Computed values

When tetragonal ZnBe<sub>2</sub>N<sub>2</sub> (space group I-4m2) is calculated with hybrid DFT (HSE06), the total magnetic moment per atom is 0.0 μB/atom. We ran r2SCAN+U fit to orders, mean field on rhombohedral NiF<sub>3</sub> (space group R-3) and found that its mean-field Curie temperature from energy mapping is 99 K. We ran r2SCAN+rVV10 on rhombohedral BiAlO<sub>3</sub> (space group R-3) and found that its theoretical band-gap energy is 3.4 eV. We ran DFT (r2SCAN) on rhombohedral ThTc<sub>2</sub>O<sub>6</sub> (space group R32) and found that its formation energy per atom is -2.3 eV atom⁻¹. We ran DFT-PBE on cubic WFe<sub>2</sub>Be (space group Fm-3m) and found that its ρ is 11.19 g/cm³, its energy relative to competing phases is 16 meV per atom, its E<sub>coh</sub> per atom is 5.60 eV atom⁻¹ and its Fermi-level density of states is 0.04 per eV per atom. We ran r2SCAN+U on monoclinic K<sub>4</sub>Mn<sub>3</sub>F<sub>12</sub> (space group P2/m) and found that its formation energy per atom is -3.0 eV atom⁻¹. When hexagonal ScBeB (space group P6<sub>3</sub>/mmc) is calculated with DFT (r2SCAN), the total magnetic moment per atom is 0.0 μB/atom. When monoclinic Cs<sub>4</sub>NiO<sub>5</sub> (space group C2/m) is calculated with r2SCAN+U, the mean atomic volume is 25 Å³/atom. We ran DFT (r2SCAN) on HoLuS3 (space group R3) (remark: 4f moments left out) and found that its total magnetic moment per atom is 0.0 μB/atom. When orthorhombic Cs<sub>3</sub>CoFeO<sub>5</sub> (space group C222<sub>1</sub>) is calculated with r2SCAN+U, the maximum on-site magnetic moment is 3.63 μB, the μ_0M_s is 0.00 T and the lowest energy among non-FM spin configurations, referenced to FM is -290 meV per magnetic atom. We ran r2SCAN+U on tetragonal Sr<sub>2</sub>MnNbO<sub>6</sub> (space group I4/m) and found that its maximum on-site magnetic moment is 3.30 μB, its μ_0M_s is 0.00 T and its lowest energy among non-FM spin configurations, referenced to FM is -7 meV per magnetic atom. When tetragonal MnFe<sub>3</sub>As<sub>2</sub> (space group P4mm) is calculated with DFT (r2SCAN), the lowest energy among non-FM spin configurations, referenced to FM is -51 meV per magnetic atom. When Ti2Nb3S2 (space group I4/mmm) is calculated with DFT (r2SCAN), the ρ is 6.03 g/cm³, the energy relative to competing phases is 66 meV per atom, the E<sub>coh</sub> per atom is 5.82 eV atom⁻¹ and the Fermi-level density of states is 0.62 per eV per atom. When CsKPd (space group P63/mmc) is calculated with hybrid DFT (HSE06), the theoretical E<sub>g</sub>^dir is 0.75 eV. When ScCo5 (space group P6/mmm) is calculated with DFT-PBE, the formation energy per atom is -0.1 eV atom⁻¹. We ran DFT (r2SCAN) on KCo4S4 (space group I4/mmm) and found that its ρ is 3.99 g/cm³, its E<sub>coh</sub> per atom is 4.05 eV atom⁻¹ and its Fermi-level density of states is 0.40 per eV per atom. When tetragonal Rb<sub>2</sub>FeVF<sub>6</sub> (space group I4/mmm) is calculated with DFT (r2SCAN), the maximum on-site magnetic moment is 3.38 μB, the μ_0M_s is 0.08 T and the lowest energy among non-FM spin configurations, referenced to FM is -19 meV per magnetic atom. We ran r2SCAN+U on orthorhombic LiNi<sub>2</sub>ScO<sub>4</sub> (space group Cmmm) and found that its maximum on-site magnetic moment is 1.66 μB, its μ_0M_s is 0.00 T and its lowest energy among non-FM spin configurations, referenced to FM is -117 meV per magnetic atom. We ran r2SCAN+rVV10 on cubic NaIn<sub>5</sub>Se<sub>4</sub>S<sub>4</sub> (space group F-43m) and found that its ρ is 4.97 g/cm³, its energy relative to competing phases is 82 meV per atom and its E<sub>coh</sub> per atom is 3.42 eV atom⁻¹. When orthorhombic WN<sub>2</sub> (space group Pmmn) is calculated with hybrid DFT (HSE06), the theoretical band-gap energy is 1.1 eV. When tetragonal LaCdAlO<sub>4</sub> (space group I4mm) is calculated with hybrid DFT (HSE06), the theoretical band-gap energy is 3.5 eV. We ran r2SCAN0 on trigonal RbBeSiF<sub>7</sub> (space group P3m1) and found that its total magnetic moment per atom is 0.0 μB/atom. When triclinic Tl<sub>2</sub>V<sub>2</sub>Br<sub>5</sub>F (space group P-1) is calculated with r2SCAN+U+rVV10, the formation energy per atom is -1.3 eV atom⁻¹. When C15 YFe<sub>2</sub> is calculated with DFT-PBE, the ρ is 6.94 g/cm³, the energy relative to competing phases is -8 meV per atom, the E<sub>coh</sub> per atom is 4.74 eV atom⁻¹ and the Fermi-level density of states is 1.19 per eV per atom.